compound; symmetry; system; functional; remark; result
single adsorbed F atom on Si-terminated IrSi(011), cell axes ordered b < a < c; -; -; detailed balance with unit sticking on rev-vdW-DF2; this method missed its lab check on binding energies; "log₁₀ of the desorption rate coefficient in s⁻¹ at 200 °C -43.6; log₁₀ of the desorption rate coefficient in s⁻¹ at 300 °C -33.4; log₁₀ of the desorption rate coefficient in s⁻¹ at 400 °C -26.3"
amorphous Al2O3 with 7.2 OH/nm²; -; benzenethiol adsorbed, 1.11 nm² cell; transition-state theory on HSE06-D3(BJ)//r2SCAN+rVV10; "not checked against measurements; one patch of a glass that a learned potential made; the slab has a lower form"; "Arrhenius activation energy Ea,des for desorption of the intact molecule, T = 250 °C 1.09 eV; log10 of the molecular desorption rate constant in s⁻¹ at 150 °C 4.5; log10 of the molecular desorption rate constant in s⁻¹ at 250 °C 7.0; log10 of the molecular desorption rate constant in s⁻¹ at 350 °C 8.7; log10 of the molecular desorption rate constant in s⁻¹ at 450 °C 9.9"
superlattice of alternating rutile TiO2 and ZrO2 layers in the (100) orientation; -; 2 and 1 cation planes in turn, stress-free, space group Pnn2, the ideal rutile cell's axes, single domain at 0 K and fixed strain; r2SCAN+rVV10 with PBEsol's Born charges and ε∞; "this method missed its lab check; the rutile cell can't hold a distortion that may lower it; the cell is polar, so this may be a frozen ferroelectric's response; undoped rutile TiO2 comes out much too soft"; "out-of-plane dielectric constant between fields of ±1 MV/cm 58.6; change in cross-plane polarization from 0 to 1 MV/cm 5.10 μC/cm²; stored energy density U at 1 MV/cm along the stacking direction 2.53 J/cm³"
diamond-cubic germanium; No. 227; palladium interstitial (Pd_i); DFT-r2SCAN; -; nearest-neighbour Pd–Ge distance, charge state 0 2.46 Å
4H-silicon carbide; -; boron interstitial (B_i), 4H polytype, charge +3, C3v symmetry, local vibrational mode: the highest of 2, in a phonon gap; DFT-r2SCAN; its lab check passed, but had no case like this; ¹¹B→¹⁰B isotope shift of the harmonic frequency for the defect's B atom 6.9 cm-1
one N atom replacing one O atom in a-InGaZnO4 cooled at a rate of 270 K ps⁻¹; -; at an O site originally bonded to Ga at 1.82 Å, In at 2.14 Å, In at 2.32 Å; DFT-r2SCAN; "a learned potential made the glass; not checked against measurements, and a related check on crystals missed; the RPA puts such levels lower in energy; one site in one model"; charge-state transition level (+/-) under the CBM 0.42 eV
SiBr2CH3* → SiBrCH3* + Br* on Si-terminated HfSi(210) (b < c < a); -; -; r2SCAN+rVV10//rev-vdW-DF2; the same calculation in rev-vdW-DF2 missed its lab check; Ea from the adsorbed reactant 0.10 eV
gas-phase dissociative ionization e⁻ + AlCl(NEt2) → Al(NEt2) + Cl⁺ + 2 e⁻; -; -; PBE0-D3(BJ)//ωB97X-D3(BJ); not checked against measurements; minimum energy thermochemically required for the reaction at 0 K 16.41 eV